First-principles data

## VSnS2Se2 (#164)
rev-vdW-DF2 results
enthalpy of formation: -0.57 eV/atom

## TiBr2Cl (Ama2)
HSE06 results
remark: doubtful: it includes the strain energy of another functional's geometry
enthalpy of formation: -1.58 eV/atom

## B4N2AsSb (#115)
WC results
remark: doubtful: it includes the strain energy of another functional's geometry
enthalpy of formation: 0.35 eV/atom

## CsGaCdCl6 (P312)
r²SCAN results
enthalpy of formation: -1.54 eV/atom

## Na2PdF3Cl (#38)
SevenNet-0 (machine-learned potential) results
enthalpy of formation: -1.87 eV/atom

## Ba2Hg4Si3GeO14 (#6)
PBEsol results
enthalpy of formation: -1.92 eV/atom

## TiPt8 (I4/mmm)
PET-OMat-S (machine-learned potential) results
enthalpy of formation: -0.46 eV/atom

## Fe2Co2Al3Si (#123), ordering with P4/mmm symmetry, 8% of pairs unlike
PBEsol results
enthalpy of formation: -0.55 eV/atom

## Sc3Hf2TiIr6 (#65)
r2SCAN+SOC results
enthalpy of formation: -1.03 eV/atom

## trinickel aluminide (#65)
BEEF-vdW results
enthalpy of formation: -0.37 eV/atom
expt.: Ni3Al (α', Pm-3m): formation enthalpy -150.8 kJ/mol

## Mn5Rh (Cmmm)
r²SCAN results
enthalpy of formation: -0.22 eV/atom

## CuSn3Zn2O6 (#35)
r2SCAN+D3(BJ) results
enthalpy of formation: -1.17 eV/atom

## Hf2Co (#140)
HSE06 results
remark: doubtful: it includes the strain energy of another functional's geometry
enthalpy of formation: -0.09 eV/atom

## Co7Cu (Fm-3m)
RPA@PBEsol results
remark: doubtful: it includes the strain energy of another functional's geometry
enthalpy of formation: 0.07 eV/atom

## VNi2Si3 (Ibam)
rSCAN results
remark: doubtful: it includes the strain energy of another functional's geometry
enthalpy of formation: -0.25 eV/atom

## MnFe2CoNi (#42)
PBEsol results
enthalpy of formation: 0.07 eV/atom